Simulation summary

formula & symmetry & case & theory & remark & surface energy σ [J/m²] \\
\hline
cubic Sc$_{5}$Se$_{6}$S$_{2}$(1 1 1) surface & P4$_{3}$32 & - & r2SCAN+rVV10 & - & 0.71 \\
Sm2GeSb & Cmcm & (101) surface & DFT-r2SCAN & - & 0.71 \\
triclinic LiY$_{9}$W$_{4}$O$_{24}$(0 1 -1) surface & P-1 & - & DFT-r2SCAN & may be polar & 1.01 \\
NaCaBiMoO6 & P21 & (102) surface & DFT-r2SCAN & - & 0.62 \\